LDA gives a substitutional As impurity at the Se site (site 2 of 2) in CdZn$_{4}$S$_{3}$Se$_{2}$ (Cm) (1 out of 6) (remark: doubtful) an energy of substitution of 1.93 eV. MACE-MPA-0 (machine-learned potential) predicts that Li$_{2}$GaAlO$_{4}$ (C2/m) has a bulk elastic modulus of 145 GPa.